Computed values

Within PET-OMat-S (machine-learned potential), Fe4RuSi7 (I4/mmm, tetragonal) (pair arrangement: intermediate) is found to have an interaction energy of the pair (negative for attraction) of 0.884 eV.
Ge13Si (R3, rhombohedral) was studied in PET-OMAD-S (machine-learned potential), where its elastic constant C44 equals 36.50 GPa, its Poisson's ratio (Hill average) equals 0.245 and its Vickers hardness (empirical estimate) equals 6.117 GPa.
Fr3Bi (Fm-3m, cubic) was studied in BEEF-vdW, where its mean Fermi velocity equals 1.768 10⁵ m/s.
Within mTASK, a neutral native Ti interstitial (Ti_i) in CuAlTiS4 (Imma, orthorhombic) (28-atom supercell) is found to have a density of states within about 0.4 eV of the Fermi level of 0.350 states/eV per atom.